Calculated properties

When a Ge-on-Ga substitution (next to 1 Ga and 3 Te) in hexagonal ordered GaTe0.5Se0.5 (P63mc) (1 in 16) is calculated with PBE+D3(BJ), the unit-cell edge length a is 3.943 Å, the length of lattice vector c is 16.25 Å, the average distance from the dopant site to its 4 nearest neighbors is 2.629 Å and the change in cell volume per atom is -0.662 %.
When a vanadium-on-Mo substitution in orthorhombic MoCr2Si6 (C222) (1 in 4) is calculated with PBE, the unit-cell edge length a is 4.506 Å, the b is 7.759 Å, the length of lattice vector c is 6.422 Å, the average distance from the dopant site to its 10 nearest neighbors is 2.540 Å and the change in cell volume per atom is -0.614 %.